Computed values

* zinc-blende AlAs in F-43m, Be on Al's site next to Si on Al's site, charge 0, atom: Be with 4 As at 2.29 to 2.35 Å, part of the defect: PBEsol ΔSCF on r2SCAN geometries (remark: such values missed their lab check, which had only other elements; one k-point can split like atoms by about 0.3 eV) Be 1s BE shift referenced to the beryllium-on-aluminum defect with charge -1 0.35 eV
* BN in F-43m, Be–vacancy complex (Be_B–V_N), charge 0, atom: Be with 3 N at 1.63 Å, part of the defect: r2SCAN ΔSCF (remark: such values missed their lab check, which had only other elements) Be 1s BE shift referenced to the beryllium-on-boron defect with charge -1 1.35 eV